{"formula": "tetragonal LaScZn2(110)", "sg": "P4/mmm", "case": "slab thickness = 4.9 Å", "xc": "AM05", "remark": "doubtful: it includes the strain energy of another functional's geometry", "surface energy σ [J/m²]": 1.29}